Simulation summary

[revTPSS] SrCa3Ni4C4 (space group I-42m) (remark: doubtful: it includes the strain energy of another functional's geometry): E_mix (ref. CaNiC and SrNiC, both P42/mmc) = 4.794 meV/atom